| Crystal | System | Method | Remark | Result |
|---|---|---|---|---|
| oxygen at the Σ9 (221)[1-10] symmetric tilt grain boundary in bcc tungsten | one solute atom per 0.90 nm² | r²SCAN | only its sign was checked against measurements | Rice-Wang ΔW_sep per solute, most favorable free-surface site on either side of the fracture (< 0 embrittling) -1.79 eV; solute-induced change in work of separation, with the solute at its most stable site on either fracture surface -0.32 J/m² |
| solute Si atom at the coincidence boundary between the (0001) faces of Ru and Ti | one solute atom per 1.01 nm², matched at 16:13 surface cells, rotated by 13.9°, Ti strained by 2.2% and 2.2% | r²SCAN | this method missed its lab check; an idealized interface, with no sites tried inside the Ti; a lower structure may exist; the conductor would break within itself first | Rice-Wang ΔW_sep per solute, solute retained on the cleaved Ru surface (< 0 embrittling) -0.56 eV; Δ(2γ_int), solute on the Ru fracture surface -0.09 J/m² |
| In at the Ir/TiN coincidence phase boundary with (111) planes facing each other and Ti-terminated TiN | one solute atom per 1.02 nm², matched at 16:13 surface cells, rotated by 13.9°, TiN strained by 0.8% and 0.8% | RPBE | the same calculation in r2SCAN missed its lab check; an idealized interface, with no sites tried inside the TiN; the conductor would break within itself first | solute-induced change in the work of separation per solute atom in the Rice-Wang model, solute on the TiN side after fracture (negative = embrittling) -0.90 eV |
| Cr at the (10-11)[1-210] symmetric tilt grain boundary in hcp Ru | one solute atom per 0.66 nm² | RPBE | only its sign in r2SCAN was checked against measurements | Rice-Wang ΔW_sep per solute, most favorable free-surface site on either side of the fracture (< 0 embrittling) 0.30 eV |
| Cr at the Σ5 (310)[001] symmetric tilt grain boundary in fcc Rh | one solute atom per 0.91 nm² | r²SCAN | only its sign was checked against measurements | Rice-Wang ΔW_sep per solute, most favorable free-surface site on either side of the fracture (< 0 embrittling) -0.17 eV; solute-induced change in work of separation, with the solute at its most stable site on either fracture surface -0.03 J/m² |
| Mg_Ni substitutional defect at the (011) twin boundary in MnP-type NiSi | one solute atom per 0.66 nm² | GGA-PBEsol | not checked against measurements | Rice-Wang strengthening energy per solute atom (positive = strengthening, negative = embrittling), solute left at its as-cleaved site -1.44 eV |
| Te in the symmetric tilt Σ3(111)/[1-10] GB of fcc Cu | one solute atom per 0.66 nm² | GGA-PBEsol | only its sign in r2SCAN was checked against measurements | Rice-Wang ΔW_sep per solute, most favorable free-surface site on either side of the fracture (< 0 embrittling) -2.40 eV |
| W on a Ni site at the Σ5 (310)[001] symmetric tilt grain boundary of CaF2-type NiSi2 | one solute atom per 0.92 nm² | GGA-PBEsol | not checked against measurements; may depend strongly on the coverage; the fracture surfaces are metastable; the cut leaves faces that lie above the crystal's plain ones | Rice-Wang ΔW_sep per solute, most favorable free-surface site on either side of the fracture (< 0 embrittling) -0.23 eV |